Calculated properties

orthorhombic SrHfO3 in Cmcm, +3% biaxial strain in the (001) plane, other dimensions held / optB88-vdW / energy relative to the unstrained cell 24.00 meV/atom / mean in-plane stress, positive in tension 8.689 GPa
tetragonal CoNi2Ga in P4/mmm, -1% uniaxial strain along [001] / MACE-MPA-0 (machine-learned potential) / energy relative to the unstrained cell 0.525 meV/atom / uniaxial stress, positive in tension -1.409 GPa